DFT results

HgCdTe2 (P3m1) by GW (G₀W₀@HSE06) => calculated minimum vertical gap between the valence and conduction bands 0.81 eV, QP weight at the VBM 0.76, quasiparticle residue at the bottom of the conduction band 0.78
Rb3TlAc2O6 (C2/m, no. 12) by r2SCAN meta-GGA => energy offset between the first and second valence bands 0.00 eV